Ag1 Al1 Li2 (space group Fm-3m, #225) was studied in vdW-DF2, where its lowest q = 0 optical phonon frequency ν$_{opt}$ (minus sign if imaginary) equals 123.1 cm⁻¹.
Within PET-MAD-S 1.6 (machine-learned potential), Cl1 F6 Na2 Pb1 (space group Fm-3m, #225) is found to have a lowest q = 0 optical phonon frequency ν$_{opt}$ (minus sign if imaginary) of -125.6 cm⁻¹.
O4 Ta1 V1 (space group Cmmm, #65) (keeping the TaWO$_{4}$ lattice) was studied in DFT (PBE), where its lowest q = 0 optical phonon frequency ν$_{opt}$ (minus sign if imaginary) equals -200.4 cm⁻¹.
YAl2N3 (space group P-3m1) was studied in DFT (PBE), where its lowest q = 0 optical phonon frequency ν$_{opt}$ (minus sign if imaginary) equals 132.7 cm⁻¹, its average high-frequency dielectric constant equals 7.604 and its directionally averaged long-wavelength refractive index equals 2.757.
Within DFT (PBEsol), As1 Mg1 Na1 (space group P4/nmm, #129) (biaxially strained by -2.25% in the (001) plane, cell otherwise fixed) is found to have a lowest q = 0 optical phonon frequency ν$_{opt}$ (minus sign if imaginary) of 99.89 cm⁻¹.
L12 FePd$_{3}$ (space group Pm-3m, #221) was studied in DFT (PBE), where its lowest q = 0 optical phonon frequency ν$_{opt}$ (minus sign if imaginary) equals 125.3 cm⁻¹.
CrSi2 (space group Fm-3m) was studied in DFT (PBE), where its lowest q = 0 optical phonon frequency ν$_{opt}$ (minus sign if imaginary) equals 254.8 cm⁻¹.
As1 B1 (space group P6$_{3}$/mmc, #194) (+3% [11-20] uniaxial strain) was studied in vdW-DF, where its lowest q = 0 optical phonon frequency ν$_{opt}$ (minus sign if imaginary) equals 27.24 cm⁻¹.